DFT results

Task: estimate the DFT-PBEsol result for LiInO (P4/mmm, no. 123) (biaxially strained by +0.5% in the (001) plane).
Answer: frequency of the lowest Γ-point optical mode (negative values denote imaginary frequencies) 79.85 cm-1

Q: What does DFT-PBEsol give for Zr₈C₃N₅ (Cm, no. 8)?
A: The lattice parameter a is 10.79 angstrom, the b is 3.251 angstrom, the c is 11.26 angstrom, the density is 7.137 g/cm³, the average nearest-neighbor distance ⟨dNN⟩ is 2.283 angstrom and the interaxial angle β in the conventional cell is 100.0 °.

Q: What does revTPSS give for Pt₂PdFe (P4/mmm, no. 123) (keeping the FePdNi₂ lattice) (remark: doubtful)?
A: The mean Fermi velocity ⟨vF⟩ is 3.475 10⁵ m/s.

Q: What does DFT-PBE give for delta-TiN?
A: The K0 is 278 GPa.
Measurements on it find a bulk modulus of 292 GPa.

Task: estimate the rigid-ion Morse (force field) result for ordered Ge₀.₇₅Si₀.₂₅O₂ (P2, no. 3) (biaxially strained by -1.5% in the (100) plane).
Answer: ΔE vs. the undeformed cell 7.417 meV/atom and mean in-plane normal stress in the tension-positive convention -8.913 GPa

Task: estimate the PET-OMAD-S (machine-learned potential) result for CuAu-ordered GaAs₀.₅Sb₀.₅.
Answer: K0 54 GPa

Q: What does GFN1-xTB (tight binding) give for SnGe (F222) (-3.6% biaxial strain in the (100) plane)?
A: The mean atomic volume is 19.4 Å^3/atom.

Task: estimate the PW91 result for ordered In₀.₇₅Ga₀.₂₅P (Pmmm, no. 47) (under an applied pressure of 1.5 GPa).
Answer: mean atomic volume 21.0 Å^3/atom

Q: What does PBE+U give for MnAg₂SiO₅ (P4/nmm, no. 129)?
A: The lattice parameter a is 6.488 angstrom and the c is 5.425 angstrom.

Q: What does DFT-PBEsol give for ordered In₁.₅Al₀.₅O₃ (R3, no. 146) (ε_[11̄00] = +0.75%, uniaxial)?
A: The lattice parameter a is 5.363 angstrom, the c is 14.04 angstrom, the density is 6.694 g/cm³, the average nearest-neighbor distance ⟨dNN⟩ is 1.997 angstrom, the shortest Al–neighbor distance in the first coordination shell is 1.914 angstrom and the d_max from Al to its first coordination shell is 1.989 angstrom.

Task: estimate the DFT (LDA) result for SnPb (Pm3̄m, no. 221).
Answer: near-Fermi-level density of states (DOS, window half-width ≈ 0.2 eV) 0.578 states/eV per atom, mean Fermi velocity ⟨vF⟩ 12.19 10⁵ m/s and energy difference ΔE with respect to the P2/c phase -9.02 meV/atom

Q: What does DFT-PBEsol give for Li₃InS₂ (Cmme, no. 67)?
A: The formation enthalpy is -0.71 eV atom⁻¹.